Q: What does transition-state theory on r2SCAN+rVV10 with PBEsol's prefactor give for an individual Ni adatom at the Pd(111) B-step with triangular microfacets (remark: this method missed its lab check on barriers; the slab's magnetism may be an artefact)?
A: The on-terrace surface-diffusion hopping rate per path at 25 °C is 4.2e+09 s⁻¹, the on-terrace surface-diffusion hopping rate per path at 100 °C is 1.6e+10 s⁻¹ and the on-terrace surface-diffusion hopping rate per path at 250 °C is 6.8e+10 s⁻¹.